Computed values

transition-state theory on rev-vdW-DF2//r2SCAN+rVV10 run on amorphous SiO2 with 4.1 OH/nm², acetone adsorbed, in-plane cell area 1.45 nm², pressure of the gas 10 Pa (remark: not checked against measurements; one patch of a glass that a learned potential made; the slab has a lower form) finished: log10(θ) at adsorption-desorption equilibrium for the intact molecule, 250 °C, reactions ignored = -3.1